* melilite-type Ba2MnSi2O7: r2SCAN+U E_form -3.13 eV/atom